When matlockite-type strontium fluorobromide [P4/nmm] is calculated with r2SCAN, the calculated minimum direct energy gap is 5.86 eV.
When rhombohedral Ba3SnH5 [R-3m] is calculated with r2SCAN, the cell volume per atom is 23.8 Å³/atom.
When Gd2Ru2Al [Cmce] is calculated with r2SCAN, the crystal density is 8.87 g/cm³, the E_hull (compound itself excluded from the hull) is 9 meV/atom, the cohesive energy per atom is 5.30 eV per atom and the D(E_F) is 0.58 per eV per atom.
We ran PBE on Ni3CdN [Pm-3m] and found that its ΔH_f is -0.06 eV per atom.
When CAN-type AlPO4 at 360 K and 3 bar (CF4 alone) is calculated with PBE-D4, the heat released on adsorption is 35.4 kJ mol⁻¹, the intracrystalline diffusion barrier is 0.153 RT and the log10 of the Henry's law constant in mmol/(g bar) is 0.902.
We ran PBEsol on orthorhombic AlAsO4 (aluminum arsenate) [Pnma] and found that its ΔH_f is -2.01 eV per atom. As measured, AlAsO4 (P3121) has a formation enthalpy of -1431.1 kJ/mol (298.15 K).
We ran r2SCAN on ErPO4 [I41/amd] and found that its area-weighted mean surface energy from the Wulff construction is 1.00 J m⁻², its proportion of the equilibrium particle surface occupied by the dominant facet type is 63 %, its ECS flatness is 1, its elongation of the Wulff shape is 1.76, its sphericity of the Wulff shape is 0.84 and its nanoparticle formation energy (size 5 nm) is -3.234 eV per atom.
We ran r2SCAN on trigonal Li3GaO3 [P-31m] and found that its ΔH_f is -1.97 eV per atom.